First-principles data

SiO2 on Si0.75Ge0.25(001) strained to Si, Si dangling bond (backed by two Si and one Ge, a model of the Pb1 centre) near the interface, 1.0 Å into the Si0.75Ge0.25 from interface 1, total charge -1, reaction: Si-H + H in a bond of the channel → bare Si + H2 by HISS + transition-state theory with a kT/h prefactor (remark: one path at one site in one model; the bonds that change differ from those named; the products have a lower arrangement; the same calculation in HSE06 missed its lab check) -> log10(k_reverse [s⁻¹]) at 125 °C, incl. ZPE -2.0, log10(k_reverse [s⁻¹]) at 400 °C, incl. ZPE 4.3